DFT results

AM05 run on Au2SrSiSSe3 (P1, No. 1) finished: volume = 25.5 Å³ per atom
MACE-MPA-0 (machine-learned potential) run on NiPdO2 (R-3m, No. 166), +1% biaxial strain parallel to (0001) finished: energy relative to the unstrained cell = 1.221 meV/atom, mean in-plane stress, positive in tension = 1.750 GPa
r²SCAN+rVV10 run on PtCo2FeN (P4/mmm, No. 123) finished: density of states within about 0.2 eV of the Fermi level = 0.537 states/eV per atom, spin polarisation near the Fermi level = -69.96 %, largest spin moment on one atom = 2.901 μB
PBEsol run on PtRhSi (F-43m, No. 216) finished: elastic constant C44 = 57.55 GPa, Poisson's ratio (Hill average) = 0.338, longitudinal speed of sound in a polycrystal = 5.330 km/s, transverse speed of sound in a polycrystal = 2.635 km/s, elastic Debye temperature = 359.9 K
r2SCAN run on Pt2MoW (P4/mmm, No. 123) finished: volume = 15.2 Å³ per atom
rVV10 run on AlGaS2Se (Cm, No. 8), +1% biaxial strain parallel to (100) finished: theoretical band gap = 1.49 eV
HSE06 run on YLaRb2O4 (P2/m, No. 10) finished: theoretical band gap = 4.58 eV
HSE06 run on Tl2Fr2I3Br (Pm, No. 6), uniaxial strain ε = +2% along [001] finished: theoretical smallest direct gap = 3.870 eV